We ran HSE06 hybrid DFT on the point defect Mn_i in rhombohedral ZnInGaO4 [R3m, rhombohedral] (remark: a lower state may be missing; less sure for a partly filled d or f shell; a charge may not be stable; the host's gap may be too narrow; the guest may have taken a host atom's site; this method missed its lab check) and found that its (3+/4+) defect level above the top of the valence band is 0.00 eV and its (3+/4+) defect level below the bottom of the conduction band is 3.05 eV.
We ran r²SCAN with HSE06 band edges on the point defect F_i in cubic ordered Ga0.75Al0.25P [P-43m, cubic] (an ordered alloy) (remark: a lower state may be missing) and found that its (−/+) defect level above the top of the valence band is 0.43 eV and its (−/+) defect level below the bottom of the conduction band is 1.85 eV.
When the point defect Sb_S in cubic ordered ZnSe0.25S0.75 [P-43m, cubic] (an ordered alloy) is calculated with DD-RSH-CAM (remark: this method missed its lab check), the (+/2+) defect level above the top of the valence band is 0.67 eV, the (+/2+) defect level below the bottom of the conduction band is 3.03 eV, the (0/+) defect level above the top of the valence band is 1.21 eV, the (0/+) defect level below the bottom of the conduction band is 2.50 eV, the (−/0) defect level above the top of the valence band is 1.84 eV and the (−/0) defect level below the bottom of the conduction band is 1.87 eV.
When Ge on Al's site next to Y on Al's site in α-Al2O3 [R-3c] (in its lowest form at each charge) is calculated with HSE06 hybrid DFT (remark: its two charges lie on unlike sites or axes; not checked against measurements), the (−/+) defect level above the top of the valence band is 5.68 eV, the pressure coefficient of the (+1/-1) transition level relative to the valence band maximum is 33 meV/GPa and the rate of change with pressure of EC − ET for the (+1/-1) level is 19 meV/GPa.
When the point defect Cd_Ge in rutile GeO2 (in its lowest form at each charge) is calculated with HSE06 hybrid DFT (remark: not checked against measurements), the (2−/−) defect level above the top of the valence band is 1.46 eV, the pressure coefficient of the (-1/-2) transition level relative to the valence band maximum is 16 meV/GPa and the rate of change with pressure of EC − ET for the (-1/-2) level is 37 meV/GPa.
When Zn on Ga's site next to a vacancy of N in wurtzite GaN [P63mc] (in its lowest form at each charge) is calculated with HSE06 hybrid DFT (remark: its two charges lie on unlike sites or axes; not checked against measurements), the (0/2+) defect level above the top of the valence band is 0.91 eV, the pressure coefficient of the (+2/0) transition level relative to the valence band maximum is -38 meV/GPa and the rate of change with pressure of EC − ET for the (+2/0) level is 76 meV/GPa.
We ran r²SCAN+rVV10 with HSE06 band edges on the point defect Ca_Al in cubic ordered AlSb0.75As0.25 [P-43m, cubic] (an ordered alloy) (remark: not converged with the cell's size; spin-orbit coupling matters here, and is left out; this method missed its lab check) and found that its (−/0) defect level above the top of the valence band is 0.30 eV and its (−/0) defect level below the bottom of the conduction band is 1.13 eV.
We ran HSE06 hybrid DFT on the (Y_Al + N_i) complex in AlN (in its lowest form at each charge) (remark: not checked against measurements) and found that its (−/0) defect level above the top of the valence band is 2.59 eV, its pressure coefficient of the (0/-1) transition level relative to the valence band maximum is 3 meV/GPa and its rate of change with pressure of EC − ET for the (0/-1) level is 40 meV/GPa.
We ran rev-vdW-DF2 on P on Se's site in free-standing monolayer WSe2 (2H) under 4% biaxial tension (remark: such values missed their lab check) and found that its (0/+) defect level above the top of the valence band is -0.23 eV, its (0/+) defect level below the bottom of the conduction band is 1.32 eV, its ε(+1/0) vs. vacuum is -5.65 eV, its (−/0) defect level above the top of the valence band is 0.55 eV, its (−/0) defect level below the bottom of the conduction band is 0.54 eV and its ε(0/-1) vs. vacuum is -4.87 eV.
When neighbouring Bi_B + V_N pair in unsupported monolayer h-BN is calculated with dielectric-dependent range-separated hybrid r²SCAN (remark: such values missed their lab check), the (0/+) defect level above the top of the valence band is 2.90 eV, the ε(+1/0) vs. vacuum is -4.95 eV, the (−/0) defect level above the top of the valence band is 5.07 eV and the ε(0/-1) vs. vacuum is -2.78 eV.
When Hf on Mo's site beside O on S's site in free-standing monolayer 2H-MoS2 is calculated with r²SCAN+rVV10 with spin–orbit coupling (remark: such values missed their lab check), the (2−/−) defect level above the top of the valence band is 1.75 eV, the (2−/−) defect level below the bottom of the conduction band is -0.02 eV and the ε(-1/-2) vs. vacuum is -4.37 eV.
We ran r²SCAN with HSE06 band edges on the point defect Ru_i in cubic ordered In0.25Al0.75As [P-43m, cubic] (an ordered alloy) (remark: a lower state may be missing; less sure for a partly filled d or f shell) and found that its (+/2+) defect level above the top of the valence band is 0.52 eV, its (+/2+) defect level below the bottom of the conduction band is 1.63 eV, its (0/+) defect level above the top of the valence band is 0.89 eV and its (0/+) defect level below the bottom of the conduction band is 1.26 eV.
When the point defect Hf_Ga in GaP (in its lowest form at each charge) is calculated with r2SCAN meta-GGA (remark: not checked against measurements), the (−/0) defect level above the top of the valence band is 1.72 eV, the pressure coefficient of the (0/-1) transition level relative to the valence band maximum is -7 meV/GPa and the rate of change with pressure of EC − ET for the (0/-1) level is -12 meV/GPa.
When the point defect Rh_Hf in ordered Hf0.5Zr0.5O2 [Pc, monoclinic] (net spin 1 μB at charge -4 and 0 μB at charge -5, in a metastable form at charge -4) is calculated with DD-r²SCAN (remark: it has rearranged away from the named sites; one charge is never the lowest (negative U)), the (5−/4−) defect level above the top of the valence band is 5.06 eV and the (5−/4−) defect level below the bottom of the conduction band is 1.27 eV.
We ran r2SCAN meta-GGA on an extra Pd atom in hydrogenated amorphous silicon nitride (SiN:H) with 20% H (mean over cells' lowest sites) (remark: not checked against measurements; the glass is a bond-switching model; the guest binds to a flaw of the glass in some cells) and found that its (+/2+) defect level above the top of the valence band is 0.69 eV, its (0/+) defect level above the top of the valence band is 1.05 eV and its (−/0) defect level above the top of the valence band is 2.95 eV.
We ran DD-RSH-CAM + a hydrogenic model with r²SCAN's band mass on I on Se's site in wurtzite CdSe [P63mc] (remark: spin-orbit coupling matters here, and is left out; this method missed its lab check) and found that its (0/+) defect level above the top of the valence band is 2.09 eV and its (0/+) defect level below the bottom of the conduction band is 0.02 eV.
We ran DD-r²SCAN on Ni on Si's site in Si2N2O [Cmc21] (net spin 4 μB at charge 0 and 3 μB at charge -1) (remark: the spin is unsure) and found that its (−/0) defect level above the top of the valence band is 1.91 eV and its (−/0) defect level below the bottom of the conduction band is 6.13 eV.
We ran DD-RSH-CAM on the point defect Pd_Ti in tetragonal PbTiO3 [P4mm, tetragonal] (remark: less sure for a partly filled d or f shell) and found that its (−/0) defect level above the top of the valence band is 0.89 eV, its (−/0) defect level below the bottom of the conduction band is 2.97 eV, its (2−/−) defect level above the top of the valence band is 1.23 eV, its (2−/−) defect level below the bottom of the conduction band is 2.63 eV, its (3−/2−) defect level above the top of the valence band is 2.12 eV and its (3−/2−) defect level below the bottom of the conduction band is 1.74 eV.
We ran DD-r²SCAN on the point defect H_i in bixbyite Sc2O3 (net spin 0 μB at charge +1 and 1 μB at charge 0) (remark: one charge is never the lowest (negative U)) and found that its (0/+) defect level above the top of the valence band is 5.84 eV and its (0/+) defect level below the bottom of the conduction band is 0.87 eV.
We ran DD-RSH-CAM on the point defect Li_Al in monoclinic ordered Ga0.125Al0.875N [Cm, monoclinic] (an ordered alloy, on the 2a site with 4 N neighbours at a mean 1.90 Å) (remark: a lower state may be missing) and found that its (2−/−) defect level above the top of the valence band is 2.42 eV and its (2−/−) defect level below the bottom of the conduction band is 3.56 eV.
We ran r²SCAN with HSE06 band edges on interstitial W in rhombohedral BaTiO3 [R3m] (remark: a lower state may be missing; spin-orbit coupling matters here, and is left out; less sure for a partly filled d or f shell; the host's gap is unsure; the guest may have taken a host atom's site) and found that its (2+/3+) defect level above the top of the valence band is 3.54 eV and its (2+/3+) defect level below the bottom of the conduction band is 0.42 eV.
We ran r²SCAN with HSE06 band edges + a polaron self-interaction correction on the point defect Be_Si in orthorhombic Si2CN4 [Aea2, orthorhombic] (remark: the host's gap may be too narrow) and found that its (2−/−) defect level above the top of the valence band is 2.54 eV and its (2−/−) defect level below the bottom of the conduction band is 3.23 eV.
When the (La_Hf + N_O) complex in orthorhombic HfO2 [Pca2_1, orthorhombic] (in its lowest form at each charge) is calculated with HSE06 hybrid DFT (remark: its two charges lie on unlike sites or axes; not checked against measurements), the (0/+) defect level above the top of the valence band is 1.92 eV, the pressure coefficient of the (+1/0) transition level relative to the valence band maximum is -10 meV/GPa and the rate of change with pressure of EC − ET for the (+1/0) level is 19 meV/GPa.
When the point defect Y_Zr in zircon-type ZrSiO4 (net spin 1 μB at charge 0 and 0 μB at charge -1) is calculated with HSE06 hybrid DFT (remark: depends on the cell's size), the (−/0) defect level above the top of the valence band is 0.30 eV and the (−/0) defect level below the bottom of the conduction band is 6.16 eV.